Simulation summary

1. rutile cell of 8 TiO2 formula units with 2 Ti replaced with Ga and 1 O atom removed, (101) epilayer commensurately strained on IrO2, most stable atomic arrangement identified, sp. gr. P1: r²SCAN+rVV10 (remark: not checked against measurements; for one orientation of the dopants; the film keeps a shear from its dopants' order) in-plane film strain due to the basal lattice mismatch (positive if tensile) -2.33 %, strain applied to the film plane via the c lattice parameter (tension positive) 6.29 %
2. Al-doped rutile TiO2 with 1 Al replacing Ti and 1 interstitial H per 8 formula units, (101) epilayer commensurately strained on MoO2, most stable atomic arrangement identified, sp. gr. P1: r²SCAN+rVV10 (remark: not checked against measurements; for one orientation of the dopants; the film keeps a shear from its dopants' order) in-plane film strain due to the basal lattice mismatch (positive if tensile) 5.88 %, strain applied to the film plane via the c lattice parameter (tension positive) -5.50 %